## SrPdIn (Pnma, #62), (001) facet, 8.5 Å thick film
vdW-DF-cx results
work function: 1.8 eV

## Nb₅S₂ (I4/mmm, #139), (110) facet, 11.8 Å thick film
HSE results
work function: 4.1 eV